1. aqueous cleavage of the Si-H bond of SiH2(NH2)-H (a cluster model of hydrogen-rich nitride or polysilazane) by HF, plus 3 explicit H2O, etchant conc. 1 M, proceeding associatively: PBE0-D3(BJ)/SMD//B3LYP-D4 (remark: this method missed its lab check; the change with temperature is unreliable; probably overstates the barrier, as another protonated group would leave first) log10 of the Eyring rate per bond in s⁻¹ (80 °C, 1 mol/L of etchant) -1.2
2. Si-Si back-bond oxidation of corner SiF-Si on an H-saturated Si10 cluster mimicking a (111) silicon face, by ClO⁻ anions in water, 1 M etchant, +3 explicit H2O, multi-step oxidation: ωB97M-V/C-PCM//B3LYP-D4 (remark: this method missed its lab check; the change with temperature is unreliable; the vibrations don't confirm a saddle; only the oxidant's O transfer was searched, and its Cl transfer may be much faster) log10 of the Eyring rate per bond in s⁻¹ (80 °C, 1 mol/L of etchant) 5.2
3. aqueous cleavage of the Si-N bond of Si(OSiH3)3-NHSiH3 (a cluster model of silicon oxynitride) by HO2⁻ (keeping its O-O bond), plus 3 explicit H2O, etchant conc. 1 M, proceeding associatively: ωB97M-V/C-PCM//B3LYP-D4 (remark: this method missed its lab check; the change with temperature is unreliable; ωB97M-V's Si-N barriers are far below those from measured etch rates) log10 of the Eyring rate per bond in s⁻¹ (80 °C, 1 mol/L of etchant) 6.6
4. Si–O bond breaking in SiF3-OSn(OH)3 (a cluster representing tin silicate) via H3O⁺-assisted hydrolysis in water, plus 3 explicit H2O, etchant conc. 1 M, proceeding associatively: ωB97M-V/C-PCM//B3LYP-D4 (remark: this method missed its lab check; the change with temperature is unreliable; a structure keeps a stray imaginary mode; the metal has fewer neighbors than in many solids, so may react far more easily than its film; the metal may hold too few waters; forms with a further bridge, which can be much lower, were left out) log10 of the Eyring rate per bond in s⁻¹ (80 °C, 1 mol/L of etchant) 5.9, log10 of the Eyring rate per bond in s⁻¹ (160 °C, 1 mol/L of etchant) 6.9
5. wet-etch reaction in which aqueous HF2⁻ breaks the Ge-Ge bond of germanium modeled as a Ge(GeH3)(OH)2-GeH3 cluster, plus 6 explicit H2O, etchant conc. 1 M, proceeding associatively: r2SCAN-D4/SMD//B3LYP-D4 (remark: this method missed its lab check; the change with temperature is unreliable; ωB97M-V's barriers for Ge and SiGe are far above those from measured etch rates) log10 of the Eyring rate per bond in s⁻¹ (80 °C, 1 mol/L of etchant) -5.8
6. Si-O bond scission in Si(CH3)(OH)2-OSi(OH)3 (low-k SiCOH cluster model) by aqueous F⁻ in the presence of NH4⁺, associative mechanism, 3 additional explicit waters, preformed etchant complex at 1 mol/L: r2SCAN-D4/SMD//B3LYP-D4 (remark: this method missed its lab check; the change with temperature is unreliable) log10 of the Eyring rate per bond in s⁻¹ (80 °C, 1 mol/L of preassociated etchant) 3.5
7. aqueous-phase hydrolysis of the Hf-O linkage by water in the Hf(OH)3-OHf(OH)3 cluster representing HfO2, hydrolysis in pure water, 4 additional explicit water molecules: r2SCAN-D4/SMD//B3LYP-D4 (remark: this method missed its lab check; the change with temperature is unreliable; the metal has fewer neighbors than in many solids, so may react far more easily than its film; the metal may hold too few waters; ωB97M-V's barriers on metals are below measured ones; forms with a further bridge, which can be much lower, were left out) log10 of the Eyring rate per bond in s⁻¹ (80 °C, in pure water) 4.7, log10 of the Eyring rate per bond in s⁻¹ (160 °C, in pure water) 6.2
8. aqueous oxidation of the Si-Si bond of Si(NH2)3-SiH3 (a cluster model of silicon-rich nitride) by peracetic acid, 1 M etchant, +3 explicit H2O, multi-step oxidation: ωB97M-V/C-PCM//B3LYP-D4 (remark: this method missed its lab check; the change with temperature is unreliable) log10 of the Eyring rate per bond in s⁻¹ (80 °C, 1 mol/L of etchant) 4.4
9. rupture of the silicon–oxygen bond of the low-k organosilicate model compound Si(CH3)(OH)2-OSi(OH)3 by the H2F3⁻ anion in an aqueous medium, plus 3 explicit H2O, etchant conc. 1 M, proceeding associatively: LC-ωPBE-D3(BJ)/SMD//B3LYP-D4 (remark: this method missed its lab check; the change with temperature is unreliable) log10 of the Eyring rate per bond in s⁻¹ (80 °C, 1 mol/L of etchant) 1.1
10. the aqueous cleavage of the Si-O bond of Si(OH)3-OH by F⁻, 2 further explicit waters, etchant at 1 mol/L, associative path: ωB97M-V/C-PCM//B3LYP-D4 (remark: this method missed its lab check; the change with temperature is unreliable) log10 of the Eyring rate per bond in s⁻¹ (80 °C, 1 mol/L of etchant) 3.2
11. aqueous-phase hydrolysis of the Si-N linkage by water in the SiF3-NHSi(CH3)3 cluster representing SiCN, 3 additional explicit water molecules, pure water, associative mechanism: r2SCAN-D4/SMD//B3LYP-D4 (remark: this method missed its lab check; the change with temperature is unreliable; rough, as its top isn't a saddle; ωB97M-V's Si-N barriers are far below those from measured etch rates) log10 of the Eyring rate per bond in s⁻¹ (80 °C, in pure water) 7.8, log10 of the Eyring rate per bond in s⁻¹ (160 °C, in pure water) 7.2
12. Si nitride Si-N scission by HF (Si(OH)3-NH2 cluster, aqueous phase), plus 6 explicit H2O, etchant conc. 1 M, proceeding associatively: r2SCAN-D4/SMD//B3LYP-D4 (remark: this method missed its lab check; the change with temperature is unreliable; ωB97M-V's Si-N barriers are far below those from measured etch rates) log10 of the Eyring rate per bond in s⁻¹ (80 °C, 1 mol/L of etchant) 8.1
13. HF + H3PO4 attack on the B-O bond of the borosilicate glass cluster BF2-OSi(OH)3, aqueous phase, associative mechanism, 3 additional explicit waters, preformed etchant complex at 1 mol/L: r2SCAN-D4/SMD//B3LYP-D4 (remark: this method missed its lab check; the change with temperature is unreliable; rough, as its top isn't a saddle) log10 of the Eyring rate per bond in s⁻¹ (80 °C, 1 mol/L of preassociated etchant) 0.4, log10 of the Eyring rate per bond in s⁻¹ (160 °C, 1 mol/L of preassociated etchant) 3.1
14. the aqueous oxidation of the Si-As bond of SiF3-AsH2 (a cluster model of arsenic-doped silicon) by H2O2, 3 further explicit waters, etchant at 1 mol/L, multistep oxidation: PBE0-D3(BJ)/SMD//B3LYP-D4 (remark: this method missed its lab check; the change with temperature is unreliable) log10 of the Eyring rate per bond in s⁻¹ (80 °C, 1 mol/L of etchant) 3.0
15. aqueous cleavage of the Si-O bond of Si(OH)3-OC2H5 (a cluster model of deposited SiO2) by OH⁻, plus 3 explicit H2O, etchant conc. 1 M, proceeding associatively: LC-ωPBE-D3(BJ)/SMD//B3LYP-D4 (remark: this method missed its lab check; the change with temperature is unreliable) log10 of the Eyring rate per bond in s⁻¹ (80 °C, 1 mol/L of etchant) 3.8
16. Si(NHSiH3)(OH)2-NHSiH3 + NH4⁺/HF2⁻ reaction in water (Si–N cleavage, silicon nitride cluster model), associative mechanism, 3 additional explicit waters, preformed etchant complex at 1 mol/L: r2SCAN-D4/SMD//B3LYP-D4 (remark: this method missed its lab check; the change with temperature is unreliable; ωB97M-V's Si-N barriers are far below those from measured etch rates) log10 of the Eyring rate per bond in s⁻¹ (80 °C, 1 mol/L of preassociated etchant) 5.1
17. Si-O bond breaking by OH⁻(aq) in SiO2 modeled as a Si(OH)2F-OSiH3 cluster, plus 4 explicit H2O, etchant conc. 1 M, proceeding associatively: r2SCAN-D4/SMD//B3LYP-D4 (remark: this method missed its lab check; the change with temperature is unreliable) log10 of the Eyring rate per bond in s⁻¹ (80 °C, 1 mol/L of etchant) 4.0
18. the aqueous cleavage of the Si-O bond of Si(OH)F2-OH by H2PO4⁻, 3 further explicit waters, etchant at 1 mol/L, associative path: r2SCAN-D4/SMD//B3LYP-D4 (remark: this method missed its lab check; the change with temperature is unreliable) log10 of the Eyring rate per bond in s⁻¹ (80 °C, 1 mol/L of etchant) 6.4, log10 of the Eyring rate per bond in s⁻¹ (160 °C, 1 mol/L of etchant) 7.0
19. scission of the Si-N bond of Si(NH2)2F-NHSiH3 (a Si3N4 model cluster) by HF2⁻ in aqueous solution, plus 6 explicit H2O, etchant conc. 1 M, proceeding associatively: PBE0-D3(BJ)/SMD//B3LYP-D4 (remark: this method missed its lab check; the change with temperature is unreliable; probably overstates the barrier, as another protonated group would leave first; another path, with a much lower barrier, may be taken instead; ωB97M-V's Si-N barriers are far below those from measured etch rates) log10 of the Eyring rate per bond in s⁻¹ (80 °C, 1 mol/L of etchant) 4.3
20. the aqueous cleavage of the Si-N bond of SiF3-NHSiH3 (a cluster model of silicon nitride) by HF2⁻, 6 further explicit waters, etchant at 1 mol/L, associative path: r2SCAN-D4/SMD//B3LYP-D4 (remark: this method missed its lab check; the change with temperature is unreliable; rough, as its top isn't a saddle; ωB97M-V's Si-N barriers are far below those from measured etch rates) log10 of the Eyring rate per bond in s⁻¹ (80 °C, 1 mol/L of etchant) 6.5
21. aqueous Sc(OH)2(H2O)-OSc(OH)2(H2O) + H2O2 reaction (Sc–O cleaved, etchant O–O bond preserved, Sc2O3 cluster model), 3 added explicit waters, c(etchant) = 1 mol/L, via initial addition of the new group to the metal: PBE0-D3(BJ)/SMD//B3LYP-D4 (remark: this method missed its lab check; the change with temperature is unreliable; the metal has fewer neighbors than in many solids, so may react far more easily than its film; the metal may hold too few waters; ωB97M-V's barriers on metals are below measured ones; forms with a further bridge, which can be much lower, were left out) log10 of the Eyring rate per bond in s⁻¹ (80 °C, 1 mol/L of etchant) 6.5
22. In-As bond breaking by OH⁻(aq) in InAs modeled as an In(OH)2(H2O)-AsH2 cluster, microsolvated by 4 additional H2O, c(etchant) = 1 mol/L, bond hydrolysis: PBE0-D3(BJ)/SMD//B3LYP-D4 (remark: this method missed its lab check; the change with temperature is unreliable; the metal has fewer neighbors than in many solids, so may react far more easily than its film; the metal may hold too few waters; ωB97M-V's barriers on metals are below measured ones) log10 of the Eyring rate per bond in s⁻¹ (80 °C, 1 mol/L of etchant) -4.1
23. breaking of the In-N bond in a cluster model of InN, InCl2(H2O)-NHIn(OH)2(H2O), on reaction with H3PO4 in the aqueous phase, 3 added explicit waters, c(etchant) = 1 mol/L, via initial addition of the new group to the metal: LC-ωPBE-D3(BJ)/SMD//B3LYP-D4 (remark: this method missed its lab check; the change with temperature is unreliable; the metal has fewer neighbors than in many solids, so may react far more easily than its film; the metal may hold too few waters; ωB97M-V's barriers on metals are below measured ones; forms with a further bridge, which can be much lower, were left out) log10 of the Eyring rate per bond in s⁻¹ (80 °C, 1 mol/L of etchant) 2.2, log10 of the Eyring rate per bond in s⁻¹ (160 °C, 1 mol/L of etchant) 4.2
24. Ge-O bond breaking by HF2⁻(aq) in GeO2 modeled as a Ge(OH)3-OGe(OH)3 cluster, plus 4 explicit H2O, etchant conc. 1 M, proceeding associatively: LC-ωPBE-D3(BJ)/SMD//B3LYP-D4 (remark: this method missed its lab check; the change with temperature is unreliable) log10 of the Eyring rate per bond in s⁻¹ (80 °C, 1 mol/L of etchant) 6.9
25. Si–Si bond rupture in aqueous medium with F⁻ as the etching species (silicon represented by the cluster SiH(SiH3)2–SiH3), plus 4 explicit H2O, etchant conc. 1 M, proceeding associatively: ωB97M-V/C-PCM//B3LYP-D4 (remark: this method missed its lab check; the change with temperature is unreliable) log10 of the Eyring rate per bond in s⁻¹ (80 °C, 1 mol/L of etchant) -3.8
26. aqueous cleavage of the Si-O bond of Si(OH)3-OAs(OH)2 (a cluster model of arsenic-doped oxide) by OH⁻ with N(CH3)4⁺, associative mechanism, 3 additional explicit waters, preformed etchant complex at 1 mol/L: r2SCAN-D4/SMD//B3LYP-D4 (remark: this method missed its lab check; the change with temperature is unreliable) log10 of the Eyring rate per bond in s⁻¹ (80 °C, 1 mol/L of preassociated etchant) 6.2
27. Si(NH2)3-N(SiH3)2 + NH4⁺/HF2⁻ reaction in water (Si–N cleavage, silicon nitride cluster model), associative mechanism, 3 additional explicit waters, preformed etchant complex at 1 mol/L: PBE0-D3(BJ)/SMD//B3LYP-D4 (remark: this method missed its lab check; probably overstates the barrier, as another protonated group would leave first; a lower path may exist; ωB97M-V's Si-N barriers are far below those from measured etch rates) log10 of the Eyring rate per bond in s⁻¹ (25 °C, 1 mol/L of preassociated etchant) -4.5
28. wet-chemical Ge-Si bond oxidation in SiGe (Ge(SiH3)(OH)2-SiH3 cluster) by aqueous H2O2 containing NH3, +3 explicit H2O, [preassociated etchant] = 1 M, stepwise oxidation: r2SCAN-D4/SMD//B3LYP-D4 (remark: this method missed its lab check; the change with temperature is unreliable; ωB97M-V's barriers for Ge and SiGe are far above those from measured etch rates) log10 of the Eyring rate per bond in s⁻¹ (80 °C, 1 mol/L of preassociated etchant) 5.9
29. NH3-assisted hydrolysis of the In–P bond in the InP cluster model In(OH)2(H2O)-PH2 in aqueous solution, microsolvated by 3 additional H2O, c(etchant) = 1 mol/L, bond hydrolysis: ωB97M-V/SMD//B3LYP-D4 (remark: this method missed its lab check; the change with temperature is unreliable; the metal has fewer neighbors than in many solids, so may react far more easily than its film; the metal may hold too few waters; ωB97M-V's barriers on metals are below measured ones) log10 of the Eyring rate per bond in s⁻¹ (80 °C, 1 mol/L of etchant) -2.1
30. H2O2-driven Ga–P bond oxidation involving H3O⁺ in aqueous medium for a cluster mimicking GaP (Ga(OH)2(H2O)-PH2), +3 explicit H2O, [preassociated etchant] = 1 M, stepwise oxidation: ωB97M-V/SMD//B3LYP-D4 (remark: this method missed its lab check; the change with temperature is unreliable; probably too high, as this functional overestimates saddles with a long O-O bond; the metal has fewer neighbors than in many solids, so may react far more easily than its film; the metal may hold too few waters; ωB97M-V's barriers on metals are below measured ones) log10 of the Eyring rate per bond in s⁻¹ (80 °C, 1 mol/L of preassociated etchant) -1.9
31. Si–O bond cleavage in SiF3-OZr(OH)3 (zirconium silicate cluster model) by HF in aqueous solution, plus 3 explicit H2O, etchant conc. 1 M, proceeding associatively: LC-ωPBE-D3(BJ)/SMD//B3LYP-D4 (remark: this method missed its lab check; the change with temperature is unreliable; the metal has fewer neighbors than in many solids, so may react far more easily than its film; the metal may hold too few waters; forms with a further bridge, which can be much lower, were left out) log10 of the Eyring rate per bond in s⁻¹ (80 °C, 1 mol/L of etchant) 6.5
32. Ge-Si bond breaking by OH⁻(aq) in SiGe modeled as a GeH2(SiH3)-SiH3 cluster, microsolvated by 6 additional H2O, c(etchant) = 1 mol/L, direct path without an adduct: r2SCAN-D4/SMD//B3LYP-D4 (remark: this method missed its lab check; the change with temperature is unreliable; ωB97M-V's barriers for Ge and SiGe are far above those from measured etch rates) log10 of the Eyring rate per bond in s⁻¹ (80 °C, 1 mol/L of etchant) -7.2